At the r2SCAN level, Ca8Sn2Te9 (R-3m) shows a volume of 34 Å³ per atom. According to HSE06, MgCdSi2As4 (I-4) has a volume of 24 Å³ per atom. According to r2SCAN, Si5As3H (P-3m1) has a volume of 22 Å³ per atom. According to r2SCAN, Tc3N (P-6m2) has a volume of 12 Å³ per atom. At the r2SCAN level, SrLaAlGeO6 (F-43m) shows a volume of 11 Å³ per atom. At the r2SCAN level, CsSc9Se12 (P31m) shows a volume of 27 Å³ per atom. According to HSE06, MgZnNF (I41md) has a volume of 11 Å³ per atom. At the r2SCAN level, Cu3MgGaSnO6 (C2) shows a volume of 12 Å³ per atom. According to r²SCAN+rVV10, Ca3CdO4 (Cmmm) has a volume of 13 Å³ per atom. According to HSE06, Ir2O3 (R-3c) has a volume of 11 Å³ per atom. According to r²SCAN+D4, ZrTaS4 (P2/m) has a volume of 21 Å³ per atom. According to r2SCAN, Ti2CBi (R-3m) has a volume of 16 Å³ per atom.